Calculated properties

Crystal	Symmetry	Functional	Bulk modulus [GPa]
Al$_3$Hf$_2$Zr$_2$	P6/mmm	r2SCAN meta-GGA	119
CoIr$_6$Pt	C2/m	r2SCAN meta-GGA	337